Computed values

Task: estimate the MACE-MPA-0 (machine-learned potential) result for Sc<sub>Ge</sub> in germanium disulfide (P4<sub>2</sub>/nmc) (site fraction 1/8) (remark: doubtful: it includes the strain energy of another functional's geometry).
Answer: substitution energy E<sub>sub</sub> -2.8 eV

Task: estimate the DFT (PBEsol) result for the (100) face of Ba<sub>2</sub>RhPdGa (P4/nmm) (8.9 Å thick film).
Answer: theoretical E<sub>g</sub> 0.0 eV